Calculated properties

formula, symmetry, method, result
InAl3P3Sb, "R3m, #160", r2SCAN+D4+SOC, reciprocal of the direction-averaged inverse hole effective mass 0.265 m₀
CsBeAs, "P63/mmc, #194", r2SCAN+rVV10, reciprocal of the direction-averaged inverse hole effective mass 0.339 m₀; ΔE (vs. C2/m phase) 103.0 meV atom⁻¹